{"formula": "MoF* → Mo* + F* on Mo(111)", "xc": "rev-vdW-DF2", "transition-state Mo–F bond length for the bond being broken [Å]": 3.62, "absolute value of the transition-state imaginary frequency, frozen slab [cm-1]": 23, "q_Bader(ads) at the TS [e]": -0.79, "ZPE correction to Ea,fwd [eV]": -0.01}
{"formula": "β-Mo2N(001) surface reaction Mo(NH)F(ad) + H(ad) → Mo(NH)(ad) + HF(ad) (Mo/N termination)", "xc": "rev-vdW-DF2", "remark": "the barrier may be far too high, as the path may not begin at the reactant's lowest pose", "transition-state Mo–F bond length for the bond being broken [Å]": 3.59, "fluorine-hydrogen distance in the activated complex (bond being formed) [Å]": 0.96, "absolute value of the transition-state imaginary frequency, frozen slab [cm-1]": 71, "q_Bader(ads) at the TS [e]": -0.40, "ZPE correction to Ea,fwd [eV]": 0.09}